Simulation summary

double perovskite Cs2KAgF6 | GGA-PBEsol (remark: doubtful: a missing or small moment may come from starting with too little spin, or none) | DOS within ~0.2 eV of EF 1.031 states/eV per atom